| Compound | Symmetry | Functional | E<sub>f</sub> [eV atom⁻¹] |
|---|---|---|---|
| rhombohedral LaFBrI | R3m | r2SCAN+D3(BJ) | -3.1 |
| rhombohedral AuAlF<sub>6</sub> | R-3 | DFT-HSE06 | -2.0 |